Formula  Case  Functional  Remark  EB(Zr 3d5/2) − EB(substrate Zr 3d5/2) [eV]
monoclinic ZrO₂(1̄11) hydroxylated to 4.5 bridged OH groups/nm²  Zr atom (bonded to 4 N, and to 2 O of the surface) of intact adsorbed Zr(NEtMe)4, at a coverage of 0.75/nm²  HSE06 ΔSCF on r²SCAN+rVV10 geometries  its lab check passed, but had no case like this; a bond of the surface opens; less sure for a transition metal in a compound  -0.38